First-principles data

HSE06 run on regular C-C bond near the SiO₂/4H-SiC interface (polar faces, model 4), 1.1 Å deep in 4H-SiC, interface 1, Si-face (0001) 4H-SiC/SiO₂ (remark: one site in one model; shallow levels aren't counted; the defect moves or rebonds away from this site) finished: equilibrium charge state for E_F = E_VBM of 4H-SiC = 2 e, stable charge q for a Fermi energy at the 4H-SiC conduction-band edge = 0.00 e
HSE06 run on near-interface C dangling bond with three Si back-bonds at Al₂O₃/4H-SiC(0001), 1.0 Å deep in 4H-SiC, interface 2, C-face (0001̄) 4H-SiC/Al₂O₃ (remark: one site in one model; shallow levels aren't counted) finished: equilibrium charge state for E_F = E_VBM of 4H-SiC = 0.00 e, stable charge q for a Fermi energy at the 4H-SiC conduction-band edge = -1 e